First-principles data

r2SCAN+rVV10 gives UBr3Cl (C2/m, no. 12) an other spins edge below the valence band top of 1.05 eV and an other spins edge above the conduction band bottom of 0.97 eV.